First-principles data

TiSi3O8 in #143, at a pressure of 1.5 GPa
functional: WC
CBM effective mass: 3.40 mₑ

CSi3 in #156, under uniaxial strain of -1.2% in the [0001] direction
functional: Tersoff (force field)
elastic strain energy: 1.917 meV per atom
uniaxial stress (tension positive): -3.520 GPa

ScGaN2 in #160, at a pressure of 1.5 GPa
functional: GGA-PBEsol
a-axis lattice constant: 3.294 Å
c: 16.23 Å
ρ_calc: 4.662 g cm⁻³
mean NN distance: 1.982 Å
Ga-site bond length averaged over the 4 nearest neighbours: 1.986 Å

Sn4S3Te5 in Pm
functional: r²SCAN+D3(BJ)
density of states within about 0.4 eV of the Fermi energy: 0.236 states/eV per atom

Ru2PdNiSi2 in P-6m2
functional: MACE-MPA-0 (machine-learned potential)
elastic constant C44: 76.93 GPa
Hill-averaged Poisson ratio: 0.427

Co3NiPt4 in #229
functional: EAM (force field)
isotropic shear modulus μ (Hill approximation): 40.12 GPa
modulus of elasticity (Hill average): 113.7 GPa
elastic constant C11: 238.5 GPa
elastic constant C12: 220.7 GPa
elastic constant C44: 95.29 GPa
Hill-averaged Poisson ratio: 0.416

HfTiS4 in #119
functional: r²SCAN
remark: doubtful: so small a gap may close between the k-points
calculated energy gap: 0.06 eV

rock salt cadmium(II) selenide
functional: GGA-PBEsol
average band velocity magnitude at EF: 4.374 10⁵ m/s
isotropic shear modulus μ (Hill approximation): 30.51 GPa
modulus of elasticity (Hill average): 80.20 GPa
energy relative to wurtzite: 92.42 meV per atom
observed: CdSe (P63mc): shear modulus 15 GPa (polycrystal, 298 K), Young's modulus 42 GPa

HgAs2O6 in #162, +2.25% equibiaxial strain in (0001)
functional: GW (G₀W₀@PBE)
calculated smallest valence-to-conduction band gap at the same k-point: 2.508 eV

Zr5Mn5Si6 in #157
functional: GGA-PBEsol
magnetic moment per atom: 0.53 μ_B/atom

Ba4GaTaO8 in #12, +3.6% [100] uniaxial strain, lateral dimensions fixed
functional: GGA-PBE
uniaxial stress (tension positive): 4.504 GPa

MgInGaO4 in #74
functional: GGA-PBEsol
volume: 11.6 Å^3/atom

Mn2Se3 in R-3
functional: revTPSS
density of states within about 0.2 eV of the Fermi energy: 0.596 states/eV per atom
maximum site-projected spin moment: 2.858 Bohr magnetons

Ba2LaNbO6 in #12, -1.6% equibiaxial strain in (010)
functional: GGA-PBEsol
calculated energy gap: 3.11 eV

SnGeC12 in #160
functional: AM05
volume: 7.8 Å^3/atom

GePN3 in #38
functional: GGA-PBE
remark: doubtful
heat of formation: -0.06 eV/atom

CoPdAgIn in F-43m, at 4 GPa
functional: SCAN
N(EF): 1.977 states/eV per atom
average band velocity magnitude at EF: 1.519 10⁵ m/s
spin polarization around the Fermi energy: -85.38 %
maximum site-projected spin moment: 1.935 Bohr magnetons

HfSSe in P3m1
functional: vdW-DF2
volume: 26.1 Å^3/atom

K2PbSnF6 in #123
functional: SevenNet-0 (machine-learned potential)
min. optical phonon freq. at Γ (imag. as negative): -150.2 1/cm

ZrCoP in #216
functional: GGA-PBE
remark: without LO-TO splitting
highest-frequency Γ mode without LO–TO splitting: 288 1/cm

WMoO6 in #129, -1% equibiaxial strain in (001)
functional: GGA-PBE
elastic strain energy: 3.396 meV per atom
half-trace of the in-plane stress tensor (compression negative): -3.572 GPa

GeBiSbS4 in R3m
functional: LDA
remark: doubtful: the gap is so narrow that the bands may be inverted
CBM effective mass: 0.18 mₑ

InAlPSb in #25
functional: HSE
calculated energy gap: 0.68 eV

InAlAsBi in #156
functional: optB88-vdW
volume: 31.7 Å^3/atom